Computed values

[DFT-LDA] CsTlZn2Sb2 (space group P-3m1), (11-20) surface, 6.8 Å film (remark: doubtful: it includes the strain energy of another functional's geometry): surface energy σ = 0.44 J/m²